Simulation summary

Ir(111), with a quarter layer of O in fcc hollows (2×2), surface Ir atom (bonded to 9 Ir, and to C of the adsorbate; 1.2 Å below the adsorbate-free surface's top heavy atom; one of 2 alike) beside intact adsorbed C2H2, coverage 0.98 per nm² by RPBE ΔSCF on r2SCAN+rVV10 geometries (remark: a bond of the surface opens) => core-level Ir 4f7/2 binding energy (from the Fermi level, calibrated to one measured line) 60.43 eV, core-level Ir 4f7/2 binding-energy shift (relative to the substrate's own line) -0.38 eV